Compound & Symmetry & Case & Method & Remark & Result \\
\hline
amorphous indium gallium zinc oxide with an atomic ratio of In:Ga:Zn = 1:4:1 & - & O atom (bonded to 3 Ga at 1.87 to 1.98 Å), quenched sample no. 4, free of defects & r²SCAN with semicore states & such values missed their lab check; a learned potential made the glass & ¹⁷O QCC (C_Q) 5.88 MHz \\
gaseous AuBr3 & - & name: gold tribromide & B2GP-PLYP-D3(BJ)//ωB97X-D3(BJ) & this method's mean absolute error is over its lab check's limit & adiabatic electron affinity 4.31 eV \\
NiCl$_{2}$(10$\bar{1}$4) with one added NiCl$_{2}$ unit & - & reaction NiH2* → NiH2(g) at the added Ni atom (originally bonded to 4 Cl), cell area 1.44 nm² & r²SCAN+rVV10 & not checked against measurements; a state may be metastable; another spin state is close in energy & energy required for desorption of the etch product 2.32 eV \\
Ge(111), with one H on each top Ge atom & - & etch step Br2(g) → Br (on a further Ge) + Br (on the site's own Ge), with the surface's Ge-Ge and Ge-Ge (the named bond) parted, and Ge-H formed (the first reaction of Br2 near the Ge-Ge back bond of (*Ge)3GeH), 1.25 nm² cell & RPBE//r²SCAN+rVV10 & not checked against measurements & reactant adsorption energy (negative if bound) 0.03 eV; energy change on forming the product from the separated reactants -0.03 eV \\
rock salt AlN with Ga on 4.17% of the cation sites and Y on 4.17% of the cation sites & - & stress-free, one quasi-random Al44Ga2Y2N48 cell & r²SCAN+rVV10 & - & effective coordination number of Al 5.9; mean Al bond length 2.032 Å; effective coordination number of Y 6.0; mean Y bond length 2.211 Å; effective coordination number of Ga 6.0; mean Ga bond length 2.082 Å \\
carbon (C) & #227 & Na_i at the 90° Shockley partial, Burgers vector 1/6⟨112⟩, line along ⟨110⟩, glide plane (111), core structure: glide set, with the double-period reconstruction, one defect per 10.1 Å of line & r²SCAN & - & distance between Na and its closest neighboring atom at the core, charge 0 1.88 Å; net atomic charge of Na at the dislocation core from Löwdin population analysis, charge state 0 0.83 e; Hirshfeld magnetic moment of Na at the dislocation core in charge state 0 0.02 μ_B; lowest-energy site to core center distance (q = 0) 1.1 Å; percentage excess in Voronoi volume, in the pristine core, at its preferred site in charge state 0 7.0 % \\
bond-breaking step that turns adsorbed HfHF into adsorbed HfH plus fluorine adatom on Hf/N-terminated HfN(100) & - & - & rev-vdW-DF2 & - & transition-state Hf–F bond length for the bond being broken 3.45 Å; imaginary frequency of the transition state (magnitude, rigid slab) 111 cm-1; net Bader charge of the adsorbate at the transition state -0.78 e; zero-point energy contribution to the forward activation barrier -0.01 eV \\
monoclinic zirconia & #14 & Co$_{Zr}$ defect, charge -1, spin 2, about C1 symmetry, nucleus: O with 1 Co at 1.89 Å and 2 Zr at 2.06 to 2.16 Å, 1.89 Å from the atom with the most spin & HSE & - & isotropic ¹⁷O HFCC -19.3 MHz; anisotropic ¹⁷O hyperfine coupling constant b (A∥ = a + 2b) -4.16 MHz; ¹⁷O nuclear quadrupole coupling e²Qq/h -2.53 MHz; asymmetry parameter η 0.29; atomic spin population (Voronoi partitioning) 0.213 electrons; integrated s spin density inside the atomic PAW sphere 0.010 electrons \\